First-principles data

Q: What does HSE give for the calcium silver gold phosphide Ca2Ag7AuP4 [Pm] (remark: doubtful: it includes the strain energy of another functional's geometry)?
A: The energy of mixing ΔE_mix (reference states: CaAg4P2 and CaAu4P2, both in space group P42/mnm) is -4.540 meV per atom.